Calculated properties

Calculations on a nearest-neighbor H_i–Li_Al pair in Al1 N1 (charge state 0, total spin 1/2, point group approx. Cs) with PBEsol on HSE06 geometries yield a total spin-up minus spin-down population of the Al atoms of 0.02 electrons, a total spin-up minus spin-down population of the H atoms of 0.00 electrons, a total spin-up minus spin-down population of the Li atoms of 0.03 electrons and a total spin-up minus spin-down population of the N atoms of 0.94 electrons.
Calculations on a nearest-neighbor Zn_Al–C_Al pair in α-Al2O3 (net charge +2, spin quantum number 1, approx. C1 local symmetry) with PBEsol on HSE06 geometries yield a total spin-up minus spin-down population of the Al atoms of -0.01 electrons, a total spin-up minus spin-down population of the C atoms of 0.00 electrons, a total spin-up minus spin-down population of the O atoms of 1.95 electrons and a total spin-up minus spin-down population of the Zn atoms of 0.07 electrons.